With PET-MAD-S 1.6 (machine-learned potential), we obtain for F12Pb2TaY (No. 21) a volume of 15 A^3/atom.
Calculations on Fe2Co3Ni2 (I4mm) (+1.2% uniaxial strain along [110]) with MEAM (force field) yield a volume of 11 A^3/atom.